Simulation summary

Q: What does SOGGA give for Pt3SnS8 (No. 12)?
A: The calculated smallest direct gap is 0.980 eV.

Q: What does PET-OMat-S (machine-learned potential) give for β-manganese pyrovanadate (No. 12) ((001) biaxial strain, ε = -2.4%) (remark: without LO-TO splitting)?
A: The top optical phonon is 856 cm⁻¹.

Q: What does HSE06 give for MnCsFrF5 (No. 47) (at the lattice parameters of FrRbMnF5)?
A: The bulk modulus is 28 GPa.

Task: estimate the PBEsol result for Fe3CoPd4 (C2/m).
Answer: net moment 1.50 μB per atom

Task: estimate the PBEsol result for IrMgCsCl6 (No. 149) (remark: doubtful).
Answer: hole mass (harmonic mean over directions) 3.255 m_e

Task: estimate the HISS result for Fe10CoPt (P-1).
Answer: net moment 2.61 μB per atom

Task: estimate the PET-OMat-S (machine-learned potential) result for Ru3Te2 (R32) (remark: without LO-TO splitting).
Answer: top optical phonon 202 cm⁻¹

Q: What does r2SCAN+D3(BJ) give for Zr2TiS2Se4 (P3m1)?
A: The volume is 23.4 Å³ per atom.

Task: estimate the TASK result for HfLi4S4 (No. 121).
Answer: calculated smallest direct gap 4.777 eV

Q: What does PBEsol+SOC give for GaRuF6 (No. 148)?
A: The largest spin moment on one atom is 0.525 μB and the largest orbital moment on one atom, in size is 0.118 μB.

Task: estimate the vdW-DF2 result for GaAlCu2Y (No. 107).
Answer: calculated band gap 0.00 eV

Q: What does HSE06 give for Sn3PdAgAu7 (No. 44)?
A: The calculated band gap is 0.00 eV.

Q: What does Stillinger-Weber (force field) give for Zn2Hg4S3Te3 (No. 156) (under an applied pressure of 6 GPa)?
A: The volume is 25.2 Å³ per atom.

Q: What does r²SCAN give for ordered In0.75Ga0.25Te0.25S0.75 (No. 6) ((001) biaxial strain, ε = -1%)?
A: The lattice constant a is 4.833 Å, the lattice constant b is 3.962 Å, the lattice constant c is 10.73 Å, the density is 5.157 g/cm³, the mean distance to the nearest neighbour is 2.515 Å and the shortest distance from Ga to its first shell of neighbours is 2.328 Å.

Task: estimate the AM05+SOC result for FeHfSb (No. 186).
Answer: density of states within about 0.2 eV of the Fermi level 0.729 states/eV per atom, largest spin moment on one atom 0.953 μB and largest orbital moment on one atom, in size 0.050 μB

Task: estimate the PBEsol result for AlPd2Nb (No. 123).
Answer: lowest optical phonon at the zone centre (negative if imaginary) 116.8 cm⁻¹

Q: What does LDA give for C10H4F3NO2S (No. 14) (under an applied pressure of 6 GPa) (remark: doubtful)?
A: The hole mass (harmonic mean over directions) is 4.328 m_e.

Task: estimate the r²SCAN result for Rb4HfS4 (I-42m).
Answer: volume 44.9 Å³ per atom

Task: estimate the r²SCAN result for Mg2CaAsSb (No. 156).
Answer: calculated band gap 1.36 eV

Task: estimate the PBEsol result for LiAgBa2Te2F2 (No. 115) (remark: without LO-TO splitting).
Answer: top optical phonon 320 cm⁻¹

Task: estimate the r²SCAN result for CuLuO3 (No. 167).
Answer: density 9.136 g/cm³, mean distance to the nearest neighbour 1.988 Å, lattice constant a 5.403 Å, lattice constant c 12.36 Å and mean distance from the Lu site to its 9 nearest neighbours 2.486 Å

Q: What does SOGGA give for ScRbCs2F6 (No. 225)?
A: The calculated smallest direct gap is 6.689 eV.

Q: What does PET-OMat-S (machine-learned potential) give for Al3Rh4Sc (No. 47)?
A: The volume is 14.3 Å³ per atom.

Task: estimate the HISS+SOC result for Zr5HfS6 (No. 189).
Answer: volume 19.4 Å³ per atom

Task: estimate the LDA result for ordered ZnS0.5Se0.25Te0.25 (No. 6).
Answer: hole mass (harmonic mean over directions) 0.268 m_e

Q: What does PBEsol give for Zr6GeSb (No. 200)?
A: The density of states within about 0.2 eV of the Fermi level is 1.291 states/eV per atom, the shear modulus (Hill average) is 45.85 GPa, the Young's modulus (Hill average) is 121.4 GPa, the elastic constant C11 is 218.3 GPa, the elastic constant C12 is 63.30 GPa and the elastic constant C44 is 31.80 GPa.

Q: What does r²SCAN give for Pd3Ir (P63/mmc) (on the lattice of Pd3Co)?
A: The density of states within about 0.2 eV of the Fermi level is 1.665 states/eV per atom.

Q: What does PBEsol give for BiSnCu2 (No. 156) (remark: doubtful)?
A: The energy relative to the P-3m1 order with 50% unlike pairs is -1.063 meV/atom.

Task: estimate the PET-OMat-S+D3(BJ) (machine-learned potential) result for alpha-arsenic ((0001) biaxial strain, ε = -2.4%) (remark: doubtful: it relaxed to a cell whose proportions differ from the given one's by over 8%).
Answer: lowest optical phonon at the zone centre (negative if imaginary) 184.1 cm⁻¹

Task: estimate the HSE06 result for Co2RuFeY4 (No. 6) (remark: doubtful: the cells may be in different spin or electronic states, so their differences needn't come from the stated change).
Answer: density of states within about 0.2 eV of the Fermi level 0.588 states/eV per atom, spin polarisation near the Fermi level -16.49 % and largest spin moment on one atom 3.038 μB

Task: estimate the r²SCAN result for InCo4Sc5 (No. 123).
Answer: volume 17.0 Å³ per atom

Q: What does LDA give for ordered Y2AgIn0.5Ga0.5 (No. 166)?
A: The density of states within about 0.2 eV of the Fermi level is 0.868 states/eV per atom.